DFT results

Crystal; Symmetry; Case; Functional; Remark; Result
hydrogen-passivated Ge(100)-2×1 surface with a single H on every dimer atom; -; "N atom (in C2H6N; bonded to 2 C, and to Ge of the surface) of the adsorbed product of the step Ge-H* + SiMe3(NMe2) → Ge-NMe2* + SiHMe3, coverage 0.78 per nm²"; r2SCAN on r2SCAN+rVV10 geometries; the product may have lower forms; "ground-state Bader charge of N -1.25 e; Bader charge of N with the core hole (hole charge included) -1.19 e; gain in QTAIM electron population of the adsorbate due to the core hole (exaggerates the charge transfer) 0.39"
InGaZnO4; P2/m; interstitial oxygen next to a hydrogen interstitial defect, with its cations ordered, net spin 0 μB at charge +1 and 1 μB at charge 0, in a metastable form at charge +1; HISS; "a lower electronic state was found; one charge is never the lowest (negative U); such values missed their lab check"; energy released on relaxing charge state +1 from the equilibrium geometry of charge state 0 to its own 3.89 eV
L12 Al3Sc; -; gold substituting for scandium; DFT (r2SCAN); not checked against measurements; "V_rel 3.1 Å³; minimum dE_f/dε over defect orientations for biaxial tensile strain in the (001) plane -37 meV/%; max. slope of formation energy vs. (001) in-plane biaxial tensile strain across orientational variants of the defect -11 meV/%; strain derivative of the defect formation energy for uniaxial stress along [100] (tensile strain positive), minimum over defect orientations -26 meV/%; strain derivative of the defect formation energy for uniaxial stress along [100] (tensile strain positive), maximum over defect orientations -5 meV/%"
gas-phase dissociation SnEt2Cl → SnEt2 + Cl; -; -; PBE0-D3(BJ)//ωB97X-D3(BJ); not checked against measurements; ΔE_diss(0 K) 3.16 eV
Si27C18O45H54 model of organosilicate glass (SiCOH) with a methyl-to-silicon ratio of 2:3; -; reaction Si-O + HBr → Si-Br + H-O of one molecule with one Si-O bond, at one 1.61 Å bond picked as typical, with the attacked Si bonded to 4 O, and the leaving O to 2 Si at an angle of 145° to the bond, with the molecule beside it, before it reacts; r2SCAN+rVV10; the glass is a bond-switching model; "net atomic charge on the attacked Si (Bader) 3.28 e; atoms-in-molecules (AIM) net charge of the leaving oxygen -1.64 e; Bader charge of the molecule-derived Br -0.26 e; partial charge (Bader) on the transferred H 0.24 e"
reaction Ti(CH3CH(CH3)O)4* → Ti(CH3CH(CH3)O)3(CH3C(CH3)O)* + H* on Al-terminated Al3Ti(110); -; -; optB88-vdW//rev-vdW-DF2; this method puts whole depositions too far uphill; ΔE_rxn (species adsorbed separately) 0.54 eV
α-cristobalite SiO2(101) with 4.9 single silanols per nm²; -; band of the antisymmetric C-H stretch of CH3 bonded to C (2 modes per cell) at the reacting site after the step O-H* + Si(nPr)Cl3 → O-Si(nPr)Cl2* + HCl, 1.6 nm² cell; r2SCAN+rVV10; "such values missed their lab check in r2SCAN+rVV10; the product may have lower forms"; "harmonic vibrational frequency (intensity-weighted average) 3089 1/cm; Morse-corrected vibrational frequency 2962 1/cm; harmonic frequency of the deuterated isotopologue (D replacing H) 2288 1/cm"
Mn segregated at the fcc Cu Σ5 (310)[001] symmetric tilt GB; -; 1.24 solute atoms per nm²; DFT-PBEsol; the same calculation in r2SCAN missed its lab check; lowest segregation energy E_seg,min with respect to the most stable solute site in bulk Cu (negative if bound) -0.39 eV